First-principles data

At the CCSD(T)//ωB97X-D3(BJ) level, the gas-phase dissociative electron attachment e⁻ + MoH2F4 → MoHF4 + H⁻ (remark: not checked against measurements) shows a thermochemical reaction threshold ΔE(0 K) of 0.87 eV.

At the r2SCAN+rVV10 on rescaled r2SCAN geometries level, H trapped at a vacancy of Al in NiAl (space group Pm-3m) (H next to 2 Ni and 2 Al, one Ni atom moved from its own site to a site of Al, including the vacancy's formation, H taken from H2 gas, removed Al referred to the pure element) (remark: not checked against measurements) shows an E_sol (no ZPE) of 2.36 eV and a solution energy including r2SCAN zero-point energy of 2.43 eV.

According to transition-state theory on optB88-vdW//r2SCAN+rVV10, the reaction [C2H3O2]* + Ru(tmm)(CO)3 → [C2H3O2]Ru(tmm)(CO)2* + CO (Ru(tmm)(CO)3 = tricarbonyl(trimethylenemethane)ruthenium) at a full inhibitor layer of acetic acid (bound by AcOH + OH* → C2H3O2* + H2O; 6.7 per nm²) on a-HfO2 (6.7 OH/nm²) (cell footprint 1.19 nm², gas pressure set to 10 Pa) (remark: not checked against measurements; an unconfirmed saddle; one patch of a glass that a learned potential made; with estimated vibrations) has an activation energy of the reaction from the adsorbed state, from the local Arrhenius slope at 250 °C of 1.88 eV, a log10 of the rate constant from the adsorbed state in s⁻¹ at 250 °C of -5.0, a log10(k_−1/s⁻¹) for the reverse step at 250 °C of 5.8 and a log10 of the reactive uptake coefficient at 250 °C of -15.7.

At the r2SCAN meta-GGA level, NiAs-type SnIr (geometry optimized at the r²SCAN level) shows an average Fermi velocity of 9.47 ×10⁵ m/s.

According to r2SCAN with a full core hole, an O atom (neighbours Ga at 1.87 Å (which has 4 O), Ga at 1.90 Å (4 O), In at 2.23 Å (6 O)) in reduced-density amorphous InGaZnO4 (ρ = 5.24 g cm⁻³) (quenched, defect-free, sample ID 1, 1 eV broadening applied, energy calibrant: measured ZnO peak) (remark: not checked against measurements; a learned potential made the glass) has an O K-edge absorption cross section at the 1st of 3 peaks of 1.25 Mb, an O K-edge absorption cross section at the 2nd of 3 peaks of 0.52 Mb and an O K-edge XAS peak height (absolute cross section, 3rd of 3 peaks) of 0.34 Mb.

According to r2SCAN-D4//rev-vdW-DF2, solid Co(C15H21Si) (C15H21Si has SMILES CC1=C(C)C(C[Si](C)(C)c2ccc[cH-]2)=C1C) (P-1 phase, molecular solid, 4 formula units in each primitive cell) (remark: the same calculation in rev-vdW-DF2 missed its lab check on differences between like compounds) has an energy of sublimation in the static-lattice approximation of 90.4 kJ mol⁻¹, a sublimation enthalpy at 298 K from the static energy with a −2RT correction of 85.4 kJ mol⁻¹ and a D4 dispersion correction to the static sublimation energy of 61.5 kJ mol⁻¹.

At the r2SCAN + transition-state theory with r2SCAN vibrations level, the palladium silicide Pd2Si (space group P-62m, no. 189) (no deviation from stoichiometry) (remark: this method missed its lab check on diffusion in compounds; a lower path may exist; may depend on the cell's size; the crystal distorts easily, so it may depend on the cell) shows an activation energy for net-transport (non-tracer) diffusion of Si in the basal plane at 300 °C of 3.07 eV and an activation volume for Si diffusion perpendicular to the c axis, net transport rather than tracer of 1.51 atomic volumes.

According to RPBE//rev-vdW-DF2, SiH2Cl* → SiH2* + Cl* on the Mo/Si-terminated (110) surface of tetragonal MoSi2 (remark: not checked against measurements) has a surface reaction energy ΔE, each adsorbate in its own cell of -0.38 eV.

At the r2SCAN+rVV10 level, a wurtzite-phase AlN(0001) layer between two molybdenum (110) contacts held at the same potential (8 cation planes thick, bcc Mo strained to fit the film, abrupt single-domain model, polarized from bottom to top, with one N moved from the film's outermost layer into the electrode at the top interface, one per 42 Å², neutral cell) (remark: not checked against measurements) shows a film-to-electrode N transfer energy ΔE of 2.96 eV, an excess Bader electron count due to the defect, summed over the bottom electrode's own atoms of 0.03, a number of electrons donated by the defect to the top electrode's own atoms (Bader analysis) of -0.79, a Bader charge of the moved N of -1.35 e and a depth of the moved N past the electrode's first metal plane of 0.97 Å.

At the transition-state theory on optB88-vdW//r2SCAN+rVV10 level, the reaction OctSH → SH* + C8H17* (OctSH = 1-octanethiol) on Cu(111) (clean surface) (cell footprint 1.48 nm², gas pressure set to 10 Pa) (remark: r2SCAN+rVV10 missed its lab check on sticking probabilities; with estimated vibrations) shows a log10 of the rate constant from the adsorbed state in s⁻¹ at 250 °C of 3.4.

According to transition-state theory on rev-vdW-DF2//r2SCAN+rVV10, the etch step (*Si)2SiBr2 + HBr(g) → (*Si)SiBr3 + *SiH (HBr breaking the Si-Si back bond; once the site has reacted with 1 HBr) on H-terminated Si(100)-(2×1) (one H per dimer atom) (periodic slab with a lateral area of 1.18 nm²) (remark: r2SCAN+rVV10 missed its lab check on barriers) has a log10(r/s⁻¹) for barrier crossing per vacant site from the gas at 1 Torr and 25 °C of -14.3, a log10(r/s⁻¹) for barrier crossing per vacant site from the gas at 1 Torr and 250 °C of -6.9, a log10(r/s⁻¹) for barrier crossing per vacant site from the gas at 1 Torr and 600 °C of -2.9, a log₁₀ of the surface reaction rate constant k (s⁻¹) from the adsorbed state at 25 °C of -8.0 and a log₁₀ of the surface reaction rate constant k (s⁻¹) from the adsorbed state at 250 °C of 0.6.

According to RPBE at r2SCAN's lattice, an O self-interstitial in alpha-quartz SiO2 (space group P3221, no. 154) (charge 0, C1 symmetry, local vibrational mode: the 2nd highest of 2, mainly a stretch of Si-O, in a phonon gap) (remark: its lab check passed, but had no case like this; may lie within the host's longitudinal optical band) has an ω_harm of 865 1/cm.

At the HISS level, complex of one oxygen vacancy and 2 hydrogen atoms near the a-Al2O3/a-InGaZnO4 interface (5.1 angstroms inside the Al2O3 (amorphous) from interface 1) (remark: one site in one model; a nearby site is lower; a lower state of another sort isn't counted; a lower structure may be missing; the passivant doesn't stay bonded at the defect; not checked against measurements) shows an energy required to remove 2 H as free atoms, with EF at the VBM of amorphous InGaZnO4 of 11.08 eV and an energy required to remove 2 H as free atoms, with EF at the mid-gap of amorphous InGaZnO4 of 7.53 eV.

At the r2SCAN on HSE06 geometries level, Cu on In's site in bixbyite In2O3 (space group Ia-3) (charge +1, spin 3/2, on the In site with 6 O at a mean 2.18 Å, about C1 symmetry, nucleus: O with 1 Cu at 2.07 Å and 3 In at 2.18 to 2.26 Å, 2.07 Å from the atom with the most spin) (remark: the ground state is unsure) shows a ¹⁷O CQ of 3.74 MHz and a spin-up minus spin-down electron count in the atom's Voronoi cell of 0.236 electrons.

At the RPBE//rev-vdW-DF2 level, Al(CH3)Br(a) → Al(CH3)(a) + Br(a) on the Al-terminated (110) face of Al3Ti (remark: this method puts whole depositions too far uphill) shows a surface reaction energy ΔE, each adsorbate in its own cell of 0.12 eV.

According to HISS, a Si_3≡Si• defect near the interface of the Al2O3/SiO2/Si(001) stack (0.7 Å into the Si from interface 4, the lower (001) face of Si against SiO2, Fermi level at the VBM of Si, against H2 molecules) (remark: one site in one model; not checked against measurements) has a formation energy of the defect in charge state +1 relative to the same site passivated by hydrogen of 1.10 eV, a formation energy of the defect in charge state 0 relative to the same site passivated by hydrogen of 1.18 eV and a formation energy of the defect in charge state -1 relative to the same site passivated by hydrogen of 2.40 eV.